First-principles data

| compound | symmetry | case | theory | remark | result |
|---|---|---|---|---|---|
| YHfCu$_{4}$ | P4/mmm, #123 | - | hybrid DFT (HSE06) | - | density of states within about 0.2 eV of the Fermi energy 0.326 states/eV per atom |
| D019 MoCo$_{3}$ | - | Re incorporated on the Mo sublattice, 1 out of 6 | DFT (PBEsol) | - | density of states within about 0.4 eV of the Fermi energy 0.941 states/eV per atom; electron spin polarization in an energy window around E$_{F}$ 0.05 %; total magnetization of the cell 4.535 μ_B; max. atomic spin moment m$_{s}$ 0.313 μ_B |
| BaY$_{2}$O$_{4}$ | Fd$\bar{3}$m, #227 | - | DFT (PBEsol) | - | Poisson's ratio (Voigt–Reuss–Hill average) 0.363; polycrystalline longitudinal sound velocity 5.504 km/s; shear sound speed (polycrystalline) 2.553 km/s; Debye characteristic temperature from elastic data 331.4 K |
| ScCo$_{4}$Sb$_{2}$ | P4$_{2}$/mnm, #136 | - | DFT (LDA) | - | density of states within about 0.4 eV of the Fermi energy 1.331 states/eV per atom; electron spin polarization in an energy window around E$_{F}$ -33.65 %; max. atomic spin moment m$_{s}$ 0.857 μ_B |
| HfTa2SnSe8 | P2/m | - | rVV10 | - | density of states within about 0.4 eV of the Fermi energy 0.231 states/eV per atom |
| HgZn$_{4}$S$_{2}$Te$_{3}$(11$\bar{2}$0) slab | R3m, #160 | 4.1 Å thick film | hybrid DFT (HSE06) | - | calculated smallest direct gap 3.114 eV |
| Ca$_{4}$Ag$_{3}$Bi$_{8}$ | P$\bar{4}$m2, #115 | neutral Bi-site vacancy (site 2 of 4), supercell size: 30 atoms | DFT (r2SCAN) | - | density of states within about 0.4 eV of the Fermi energy 0.429 states/eV per atom |
| Ni6Cu4Sn3Bi | Cm | - | DFT (r2SCAN) | - | unit cell dimension a 8.371 Å; lattice constant b 3.864 Å; lattice constant c 12.70 Å |
| NaSrBi | P$\bar{6}$2m, #189 | - | DFT (r2SCAN) | - | average volume per atom 33.6 Å^3/atom |
| In$_{3}$Ga$_{4}$P$_{5}$As$_{2}$ | Cm, #8 | neutral interstitial F, 42-atom cell, μ$_{i}$ = μ$_{i}$(pure element) | vdW-DF-cx | doubtful: it includes the strain energy of another functional's geometry | ΔE$_{f}$ -1.80 eV |
| Pb$_{4}$SnSSe$_{4}$(100) slab | I4/m, #87 | 14.3 Å thick film | hybrid DFT (HSE06) | - | calculated bandgap 0.83 eV |
| Ti3In | Pm-3n | - | hybrid DFT (HSE06) | - | density of states within about 0.4 eV of the Fermi energy 0.986 states/eV per atom |
| PdAuCu$_{2}$Sn$_{2}$ | Imma, #74 | - | DFT (LDA) | - | calculated bandgap 0.00 eV |
| Fe$_{2}$PtPdNi$_{2}$(101) slab | P4/mmm, #123 | 7.7 Å thick film | DFT (r2SCAN) | - | magnetization M 1.43 Bohr magnetons per atom |
| NbMoCoAl$_{9}$ | P312, #149 | neutral Nb on the Al site (site 1 of 4), supercell size: 36 atoms | DFT (r2SCAN) | - | density of states within about 0.4 eV of the Fermi energy 0.490 states/eV per atom; electron spin polarization in an energy window around E$_{F}$ -4.50 %; max. atomic spin moment m$_{s}$ 1.683 μ_B |
| Ni6MnFe5 | Cm | - | PBEsol+DMFT | - | maximum dynamically screened moment of a d shell in the paramagnetic state 2.969 μ_B; max. instantaneous d moment 3.288 μ_B |